Al3Fe (1 1 1) in P42/mnm, spin polarisation off / r2SCAN (remark: may be polar) / surface energy 1.85 J/m2
Nb3Ni in Pm-3n, (210) surface, no spin / r2SCAN / surface energy 2.57 J/m2